First-principles data

[LDA] Al₄SeS₃ [P3m1, trigonal]: atomic volume = 21.7 Å³/atom
[rigid-ion Morse (force field)] MgZn₅O₆ [R3, rhombohedral], at 2 GPa: atomic volume = 11.5 Å³/atom
[r2SCAN] HfO₂ [P4₂/nmc, tetragonal]: conduction-band effective mass = 0.78 m_0
[PET-OMAD-S+D3(BJ) (machine-learned potential)] Ba₄ZrTiSn₂O₁₂ [I4/mmm, tetragonal], +1% biaxial strain in the (100) plane: strain-induced change in total energy = 2.730 meV/atom, average in-plane stress (σxx + σyy)/2 (tensile > 0) = 3.182 GPa
[rev-vdW-DF2] HfZrTiN₃ [P3m1, trigonal], -0.5% uniaxial strain along [0001]: DOS near EF (about ±0.2 eV) = 0.350 states/eV per atom
[PET-OMAD-S (machine-learned potential)] W₇Mo [P-4m2, tetragonal]: atomic volume = 15.9 Å³/atom
[SevenNet-l3i5+D3(BJ) (machine-learned potential)] TiYSc₂O₆ [R32, rhombohedral]: lowest Γ-point phonon frequency excluding acoustic modes (imaginary reported as negative) = -220.5 cm⁻¹
[PBE+D3(BJ)] BP, free-standing 2D crystal: average in-plane Young's modulus of the sheet = 139.3 N/m
[r2SCAN] InGa₄BN₆ [P3m1, trigonal]: conduction-band effective mass = 0.22 m_0
[PBEsol] LiAg3 [P63/mmc], +3% biaxial strain in the (0001) plane, other dimensions held: mean nearest-neighbour (NN) spacing = 2.870 Å, shortest Li–neighbor distance in the first coordination shell = 2.870 Å, longest Li bond length in the first coordination shell = 2.901 Å
[r2SCAN+rVV10] α-MnS, at 3 GPa (remark: not the ground state): net magnetic moment μ = 2.46 μB per atom
[SevenNet-0 (machine-learned potential)] In6AsSb5 [P3m1]: formation energy from the elements = -0.13 eV/atom